Computed values

With ωB97M-V//ωB97X-D3(BJ), we obtain for the reactant complex of the gas-phase reaction MoO2Br2 + Si(OH)3(Si(OH)3) → MoO2(Si(OH)3)Br + SiBr(OH)3 (singlet; second reactant: a molecular model of an oxygen vacancy, which is an Si-Si bond; surface modeled: silica) (remark: not checked against measurements) an enthalpy change from the free reactants at 298 K of -78.4 kJ mol⁻¹.

Calculations on the reactant complex of the gas-phase ligand exchange WH2Cp2 + Al(C2H5)3 → WH(C2H5)Cp2 + AlH(C2H5)2 (singlet spin state) with r²SCAN-D4//ωB97X-D3(BJ) (remark: not checked against measurements) yield an enthalpy change from the free reactants at 298 K of -75.2 kJ mol⁻¹.

Calculations on the reactant complex of the gas-phase protolysis ZrCl4 + CH3CH(CH3)OH → Zr(CH3CH(CH3)O)Cl3 + HCl (singlet) with ωB97M-V//ωB97X-D3(BJ) (remark: not checked against measurements) yield an enthalpy change from the free reactants at 298 K of -89.1 kJ mol⁻¹.

With ωB97M-V//ωB97X-D3(BJ), we obtain for the product complex of the gas-phase protolysis TaCp(CO)4 + CH3OH → Ta(CH3O)(CO)4 + CpH (singlet spin state) (remark: not checked against measurements) an enthalpy change from the free reactants at 298 K of 89.7 kJ mol⁻¹.